Formula; Symmetry; System; Functional; Remark; Result
ScAgP₂S₆; No. 163; -; r2SCAN+D3(BJ); -; calculated lowest direct bandgap 2.196 eV
AlNbN₂Br₂; No. 6; atomically thin sheet, 1L; HSE06@PBE; -; calculated lowest direct bandgap 3.361 eV
copper chromium disulfide (CuCrS₂); No. 160; (112̄0) surface, slab thickness = 6.9 Å; r2SCAN; doubtful: it includes the strain energy of another functional's geometry; E_surf 0.78 J m⁻²
costibite cobalt sulfoantimonide; No. 31; (100) surface, slab thickness = 7.2 Å; PBEsol; -; E_surf 1.27 J m⁻²
In₆Ga₂Se₅S₃; No. 6; bromine on the selenium site (site 1 of 5), x_Br = 20%; PBE+D3(BJ); -; "a 6.802 angstrom; b-axis length 3.909 angstrom; c-axis length 16.39 angstrom; ⟨d⟩ from the doped site to its 3 NNs 2.812 angstrom; relative change in volume per atom 1.042 %"
Ru₂GeSi; No. 4; -; PBE; -; formation energy from the elements -0.43 eV per atom
InGaAlP3; P3m1; (11-20) surface, 5.9 Å film; HSE06@PBE; -; valence band maximum below the vacuum level 5.91 eV
NiFe; -; (110) slab, ca. 10 Å thick, outermost iron exchanged for ruthenium; PBEsol; -; electron work function 4.95 eV